First-principles data

Calculations on UGd3O4Br4 in #38 with r2SCAN+rVV10 yield a largest spin moment within a sphere of 6.84 μB.